At the r2SCAN level, substitutional aluminum on the gallium site adjacent to a gallium monovacancy (AlGa–VGa) in wurtzite GaN [P6_3mc, No. 186] (charge -1, C1 symmetry, local vibrational mode: the 4th highest of 5, in a phonon gap) shows an angle of the motion from the c axis (for the defect's Al) of 42 degrees.